At the r²SCAN+rVV10 level, Zr2RuGe2 (zirconium ruthenium germanide) [P4/mbm] shows a density of states within about 0.4 eV of the Fermi energy of 0.386 states/eV per atom.

According to HSE06 hybrid DFT, a (110) slab of HfTiNbSi6 (hafnium titanium niobium silicide) [Imm2] (6.9 Å film) (remark: doubtful: it includes the strain energy of another functional's geometry) has a surface energy σ of 1.65 J/m2.

At the HSE06 hybrid DFT level, the (10-10) surface of SrPd2Ga [P63/mmc] (3.8 Å film) (remark: doubtful: it includes the strain energy of another functional's geometry) shows a surface energy σ of 1.18 J/m2.

At the PET-OMAD-S (machine-learned potential) level, a neutral Al-on-Zn antisite in Pt5ZnAl2 intermetallic [Cmmm] (32-atom cell, from the pure elements) shows a defect formation enthalpy ΔH_f of -1.10 eV.

At the N12-SX level, neutral H in an interstitial position in Cd2Zn3Te5 (cadmium zinc telluride) [Cm] (30-atom cell) (remark: doubtful: differences from other cells or methods may come from unequal k-meshes, smearings or other settings) shows a maximum site-projected spin moment of 0.237 Bohr magnetons.

According to DFT (PBEsol), PdCuIn4 intermetallic [I422] has a density of states within about 0.4 eV of the Fermi energy of 0.380 states/eV per atom.

At the DFT (PBEsol) level, a neutral vacant Ge site in GeScSe [P4/nmm] (24-atom cell, from the pure elements) (remark: doubtful) shows a defect formation enthalpy ΔH_f of 1.01 eV.

According to SG4, Sn-site Bi in At2Cl2Cs2Sn [I4/mmm] (1 in 5) (remark: doubtful: it includes the strain energy of another functional's geometry) has a substitutional energy of 1.29 eV.